Calculated properties

crystal; case; functional; remark; minimum Al–O bond length [Å]; longest Al–O bond [Å]; Al–N bond length to the adsorbate [Å]
bare α-Al2O3(0001); "surface Al atom (bonded to 3 O, and to N of the adsorbate; 0.4 Å above the adsorbate-free surface's top heavy atom) beside intact adsorbed SiH2(NEt2)2, coverage 0.73 per nm²"; r²SCAN+rVV10; partly dissociated, with a bond stretched by over 18%; 1.70; 1.85; 1.88